First-principles data

F at the asymmetric 52.2° grain boundary (3 -4 0)/(2 -11 10) (Σ75) in bcc Mo, lowest arrangement found, 2.69 solute atoms per nm² by r2SCAN (remark: the solute changed the boundary's structure; a lower structure may exist) -> shortest fluorine-molybdenum distance 2.12 Å, average Bader charge of the F solute atoms -0.77 e, mean Voronoi volume of the fluorine solutes 13.0 Å³
a-TiO$_2$ (4.1 OH/nm²), RuO4 adsorbed, 1.46 nm² supercell by ωB97M-V//r2SCAN+rVV10 (remark: not checked against measurements; one patch of a glass that a learned potential made) -> molecular ΔE$_{ads}$ (negative for binding) -0.59 eV
ClF3 adsorbed on hydroxylated hexagonal La2O3(0001), with 10.0 OH per nm², coverage 0.83 per nm², intact by rev-vdW-DF2//r2SCAN+rVV10 (remark: not checked against measurements; one of several forms of this termination; the surface is metastable, as it has a lower form; at best metastable, as a reacted form is lower in r2SCAN+rVV10) -> energy of adsorption, negative when adsorption is favorable -1.99 eV
Al migration along the N-terminated Cu(111)/TiN(111) coincidence interface, 4:3 heterointerface supercell, azimuthal angle 30°, misfit strain of -2.4% and -2.4% accommodated in TiN by PBEsol (remark: the same calculation in r2SCAN missed its lab check; an idealized interface) -> migration energy of the Al–vacancy pair on Cu sites along [-101] 0.82 eV, migration energy of the Al–vacancy pair on Cu sites along [1-21] 0.82 eV
amorphous In-Zn oxide (In:Zn = 1:1), O atom (neighbours Zn at 1.93 Å (which has 4 O), In at 2.19 Å (4 O), In at 2.31 Å (6 O), In at 2.36 Å (7 O); 3.24 Å from the defect) at interstitial H (charge -1; as H on metal; nearest metals In at 1.8 Å, Zn at 2.3 Å, Zn at 2.7 Å, Zn at 2.9 Å and Zn at 3.0 Å) by HSE06 ΔSCF on r2SCAN geometries (remark: not checked against measurements; a learned potential made the glass; usually not the lowest form at this charge; includes a lasting rearrangement of the glass; without the cell's charged background, about 0.2 eV higher per unit of positive charge) -> O 1s binding energy relative to the average for oxygen in the defect-free film -0.54 eV
m-HfO$_2$(-111) (clean), reaction HfCl3* → HfCl2* + Cl* (further dissociation; following HfCl4 → HfCl3* + Cl*; the grafted Hf is bonded to two O of the surface), 1.31 nm² surface cell by transition-state theory on HSE06-D3(BJ)//r2SCAN+rVV10 (remark: not checked against measurements) -> common logarithm of the rate constant in s⁻¹ for going from the path's initial state over the barrier at 100 °C 4.5, common logarithm of the rate constant in s⁻¹ for going from the path's initial state over the barrier at 200 °C 6.1, common logarithm of the rate constant in s⁻¹ for going from the path's initial state over the barrier at 300 °C 7.2, common logarithm of the rate constant in s⁻¹ for going from the path's initial state over the barrier at 400 °C 7.9
(Mg, Hf)-codoped AlN in the rocksalt structure (16.7% and 16.7% of cation sites, respectively), fully relaxed, single Al$_{32}$Mg$_8$Hf$_8$N$_{48}$ SQS by r2SCAN+rVV10 (remark: this method missed its lab check) -> relative energy with respect to the wurtzite phase 116.0 meV per formula unit
Sr substituting for Hf at the 180° domain wall on (010) in ferroelectric orthorhombic (Pca2_1) Hf$_{0.5}$Zr$_{0.5}$O$_2$, tetragonal distortion pattern retained, polar layers in registry, cations ordered in alternating (001) planes, q = -2, defect at fractional coordinates (0, 0, 0) of the nonpolar parent, 53 Å² of wall per defect, wall migration without O atoms leaving their cation tetrahedra by r2SCAN on r2SCAN+rVV10 geometries (remark: not checked against measurements) -> domain-wall motion barrier without the defect, for the same wall area 0.158 eV
N_O-H complex near the a-Al$_2$O$_3$/a-InGaZn$_4$O$_7$ interface, distance from interface 1 into the amorphous InGaZn$_4$O$_7$: 6.4 Å by TASK (remark: one site in one model; a metastable level in HSE06; the glass itself may hold the carrier; includes a wider rearrangement of the stack; its depth differs with its charge; the same calculation in HSE06 missed its lab check) -> thermodynamic charge-state transition energy (+3/+2) measured from the valence band top of amorphous InGaZn$_4$O$_7$ 0.31 eV
Cl$_2$-adsorbed α-quartz SiO$_2$ (0001) surface, 9.7 geminal silanol groups/nm², molecular adsorption, coverage 0.70 nm⁻² by r2SCAN+rVV10 -> shortest nonbonded distance from Cl of the adsorbed species to O of the substrate surface 2.94 Å, largest change in d(Cl–Cl) from the free to the adsorbed molecule 0.006 Å
bulk solid phase of HfF$_4$ (C2/c), etch reaction HfF4(s) + 3 HI(g) → HfFI3(g) + 3 HF(g) by ωB97M-V//r2SCAN+rVV10 (remark: only r2SCAN+rVV10 has a lab check's verdict) -> energy change of the overall reaction per etched atom 3.78 eV
dissociative electron attachment to gas-phase SiF$_4$(THF) yielding F⁻ and SiF$_3$(THF), thf: tetrahydrofuran by ωB97M-V//ωB97X-D3(BJ) (remark: not checked against measurements) -> thermochemical threshold at 0 K 3.56 eV
ZnInGaO$_4$ (IGZO) (R3m), vacancy on the Zn sublattice, ordered cell, defect charge -2, defect density 1e20 cm⁻³, scattering by free carriers not included by PBEsol (partly with r2SCAN force constants) + T-matrix and Boltzmann transport (remark: the same calculation in r2SCAN missed its lab check on dopants that give free carriers; the defect's scattering is probably a little low; the real, disordered material conducts heat much less well; a lower structure may have been missed; this charge state may not be the stable one) -> in-plane (⊥ c) lattice thermal conductivity at 300 K 18.7 W/m-K, κ$_{ph}$(300 K) along c 14.8 W/m-K
one S atom filling a monovacancy 2.3 Å beneath the Pt(111) surface, off-site relaxation of S by BEEF-vdW on rescaled rev-vdW-DF2 geometries (remark: the same calculation in rev-vdW-DF2 missed its lab check on pure metals) -> formation energy of substitutional S on the Pt site relative to H$_2$S(g) − H$_2$(g) and Pt(s) 0.64 eV, energy of the impurity at this site relative to the same kind of site 4.6 Å deep (negative means more stable here) -0.30 eV
wurtzite GaN with Lu on 33.3% of the cation sites, (0001) film at -3% biaxial strain, one quasi-random Ga32Lu16N48 cell by r2SCAN+rVV10 (remark: not checked against measurements) -> √(C$_{33}$^D/ρ) 6.08 km/s
SiCl$_2$ on Ru(0001) with one hcp-hollow O per four surface Ru atoms in a (2×2) arrangement, molecular adsorption, coverage 0.99 nm⁻² by r2SCAN+rVV10 (remark: not checked against measurements; a bond of the surface opens) -> energy of adsorption, negative when adsorption is favorable -3.70 eV
removal of one hydrogen atom from an isolated C$_2$H$_5$ molecule to leave C$_2$H$_4$, parent molecule: ethyl radical by ωB97M-V//ωB97X-D3(BJ) (remark: not checked against measurements) -> dissociation energy at 0 K 1.53 eV
atomic carbon adsorbed on Si-terminated NbSi$_2$(10-12) by RPBE//rev-vdW-DF2 (remark: the same calculation in rev-vdW-DF2 missed its lab check) -> E$_{form}$ using CH$_4$ gas and H$_2$ gas as references 2.16 eV
reaction MoO2Cl2(g) + 3 SiH3CH3(g) → MoSi2(s) + SiCl2(g) + 2 CO(g) + 15/2 H2(g) + CH3(g) by CCSD(T) with measured sublimation enthalpies and rev-vdW-DF2's formation energy of the solid -> 298 K reaction enthalpy 3.28 eV
Si(100)-2×1 with the dangling bond of every dimer atom saturated by one H, etch step (*O)(*Si)(*SiH)SiF + HF(g) + H2O(g) → (*Si)(*SiH)SiF2···*OH + H2O(g) (HF adding across the Si-O back bond, with H2O as the proton's relay; O inserted in one of its back bonds), 1.18 nm² surface cell by HSE06-D3(BJ)//r2SCAN+rVV10 with a CCSD(T) cluster correction (remark: not checked against measurements) -> coadsorption energy E$_{coads}$ of both reactant molecules (negative = bound) -0.76 eV, relative energy of the separated products (separated reactants = 0) 0.59 eV, reaction energy before product desorption (relative to isolated reactants) -0.10 eV
orthorhombic (Pca2_1) Hf$_{0.5}$Zr$_{0.5}$O$_2$(001) ferroelectric capacitor with W(110) electrodes at zero bias, 8 cation planes thick, ordered alloy, bcc W strained to fit the film, abrupt single-domain model, polarization counted from cubic fluorite, with 1/2 O removed and 1/2 F added for each outermost cation at its top interface, at the top electrode by PBEsol with a finer k-mesh on r2SCAN+rVV10 geometries (remark: the same calculation in r2SCAN+rVV10 missed its lab check; includes any change in the interface's bonding) -> ΔΦ$_B$ for electrons (P away from electrode − P toward electrode) -0.30 eV
wurtzite aluminium nitride, substitutional S impurity at the N site (SN), defect charge +1, conc. 1E20 cm-3, w/o free-carrier scattering, directional avg. by PBEsol (partly with r2SCAN force constants) + T-matrix and Boltzmann transport (remark: the same calculation in r2SCAN missed its lab check on dopants that give free carriers) -> phonon thermal conductivity at 300 K with the defect's mass mismatch but unchanged force constants 261 W/m-K
Ni2CuSb (Fm-3m), r2SCAN structure by LAK + Boltzmann transport with a constant relaxation time (remark: the same calculation in r2SCAN missed its lab check on Hall coefficients for a constant mean free path; the lattice has imaginary phonons at 295 K in one or more functionals) -> weak-field ordinary Hall coefficient at 295 K 0.437 ×10⁻¹⁰ m³/C
zinc blende GaN with Sc on 41.7% of the cation sites, stress-free, one quasi-random Ga28Sc20N48 cell by PBEsol (remark: not checked against measurements) -> relative energy with respect to the wurtzite phase 30.4 meV per formula unit
face-centered cubic elemental rhodium, substitutional Re (ReRh) by RPBE (remark: the same calculation in PBEsol missed its lab check) -> relaxation volume 0.5 Å³, rate of change of formation energy with (111) in-plane biaxial tensile strain -12 meV/%, strain derivative of the defect formation energy under uniaxial tension along [100] -3 meV/%
wurtzite AlN with Mg on 25% of the cation sites and Ti on 25% of the cation sites, stress-free, one quasi-random Al24Mg12Ti12N48 cell, uniform polarization reversal through the layered hexagonal structure by r2SCAN+rVV10 -> volume per cation at the transition state 21.69 Å³, c/a ratio at the transition state 1.346, calculated bandgap energy (at the transition state) 1.22 eV
P42/mnm phase of SnO$_2$ containing 1.1×10²¹ fluorine atoms per cm³ in place of 2.08% of its oxygen atoms, neutral dopants arranged periodically, fixed undoped r2SCAN cell, without spin-orbit interaction by HSE06 on r2SCAN geometries (remark: not checked against measurements) -> zone-folding-corrected Fermi velocity ratio v$_F$(doped)/v$_F$(undoped band) 1.01, band-unfolding weight on the Fermi surface 98 %, contribution of fluorine orbitals to the band on the Fermi surface (FS) 0.8 %, host band weight on the substitution site before doping (at the Fermi surface) 0.9 %
cerium-doped SnO$_2$ (P42/mnm) with [Ce_Sn] = 8.6×10²⁰ cm⁻³ (3.12% of that sublattice), neutral dopants arranged periodically, fixed undoped r2SCAN cell, without spin-orbit interaction by r2SCAN (remark: the same calculation in HSE06 missed its lab check) -> calculated change in the gap between the host-like VBM and CBM on doping 0.194 eV
polar orthorhombic (Pca21) ZrO2 with Ce on 6.25% of the cation sites, (001) film at -1% biaxial strain, one quasi-random Zr30Ce2O64 cell by r2SCAN+rVV10 -> density 6.182 g/cm^3, effective polar phonon frequency ω$_{eff}$ 306 cm^-1
Cu (Fm-3m), dissolved Ir by PBEsol on r2SCAN geometries (remark: the same calculation in r2SCAN missed its lab check on differences between solutes) -> equilibrium vacancy-mechanism diffusion activation energy Q, measured from its lowest-energy site 2.77 eV
amorphous 4:1:1 indium-gallium-zinc oxide, metal with a share of the trapped electrons at interstitial H (charge -1; with two electrons trapped on metals) by LAK on r2SCAN geometries (remark: such values missed their lab check, which had only other elements; a learned potential made the glass; some sites may ionize in a larger cell; some sites aren't minima in HSE06; most sites include a lasting rearrangement of the glass; most sites are probably less stable than at charge +1) -> average absolute ¹¹⁵In quadrupole coupling constant C_Q for the 4 sites where In is bonded to 5 O 271 MHz
N on O's site in amorphous In-Ga-Zn oxide (In:Ga:Zn = 1:1:2), at an O site originally bonded to Zn at 1.92 Å, Zn at 1.95 Å, In at 2.11 Å by HSE06 (remark: a learned potential made the glass; not checked against measurements, and a related check on crystals missed; the RPA puts such levels lower in energy; one site in one model; includes a lasting rearrangement of the glass) -> (+/−) thermodynamic transition level below the conduction band edge 0.47 eV